Calculated properties

With GGA-PBEsol, we obtain for yttrium scandium tin oxide (Y<sub>2</sub>Sc<sub>4</sub>Sn<sub>3</sub>O<sub>2</sub>) [I4/mmm] a density of states within about 0.4 eV of the Fermi level of 0.524 states/eV per atom, a shear modulus (Hill average) of 54.84 GPa, a Young's modulus (Hill average) of 136.7 GPa, an elastic constant C11 of 163.8 GPa, an elastic constant C12 of 75.93 GPa and an elastic constant C13 of 42.53 GPa.
Calculations on a V<sub>In</sub> (q = 0) center (site 2 of 2) in ordered Zr<sub>3</sub>In<sub>0.75</sub>Ga<sub>0.25</sub> [P4/mmm] (32-atom host supercell) with DFT-LDA yield a density of states within about 0.4 eV of the Fermi level of 1.029 states/eV per atom.
Calculations on a Sb<sub>As</sub> (q = 0) center in As<sub>3</sub>SbTe<sub>4</sub>Y<sub>8</sub> [R-3m] (32-atom host supercell) with r²SCAN yield a density of states within about 0.4 eV of the Fermi level of 0.365 states/eV per atom.
Calculations on BaCa<sub>2</sub>Au<sub>2</sub> intermetallic [Cmc2<sub>1</sub>] with HSE yield a density of states within about 0.4 eV of the Fermi level of 0.582 states/eV per atom.
With N12, we obtain for Sc<sub>2</sub>CoAl<sub>8</sub> intermetallic [P4/mmm] a density of states within about 0.4 eV of the Fermi level of 0.341 states/eV per atom.
With GGA-PBEsol, we obtain for Cd substituting for Al (next to 6 Al, 4 Pt and 4 Rh) in RhPtNiAl3 [P4mm] (1 in 12) a density of states within about 0.4 eV of the Fermi level of 0.373 states/eV per atom.
With r2SCAN+rVV10, we obtain for a neutral Ni vacancy in ScNi2Si [P63/mmc] (32-atom cell) a density of states within about 0.4 eV of the Fermi level of 0.502 states/eV per atom.
With r²SCAN, we obtain for a Sb<sub>Mn</sub> center (next to 8 Mn) in D03 Mn<sub>3</sub>Si (site fraction 1/24) (remark: doubtful) a density of states within about 0.4 eV of the Fermi level of 0.552 states/eV per atom, a spin polarisation near the Fermi level of 97.50 %, a net spin moment of the cell of 6 μB and a largest spin moment on one atom of 3.203 μB.
Calculations on a Sn<sub>Mg</sub> center in ordered SrMg<sub>0.5</sub>Zn<sub>0.5</sub> [R3m] (site fraction 1/7) with r²SCAN yield a density of states within about 0.4 eV of the Fermi level of 0.836 states/eV per atom.
Calculations on Co<sub>4</sub>Ag<sub>5</sub>Cu<sub>3</sub> intermetallic [P3m1] with GGA-PBEsol yield a density of states within about 0.4 eV of the Fermi level of 0.714 states/eV per atom, a spin polarisation near the Fermi level of -55.18 % and a largest spin moment on one atom of 1.782 μB.
Calculations on Cu<sub>2</sub>GeHgSe<sub>3</sub>Te [Cm] with HSE yield a density of states within about 0.4 eV of the Fermi level of 0.027 states/eV per atom.
Calculations on ordered Ta<sub>0.25</sub>Nb<sub>0.75</sub>C [Pm-3m] with WC yield a density of states within about 0.4 eV of the Fermi level of 0.349 states/eV per atom.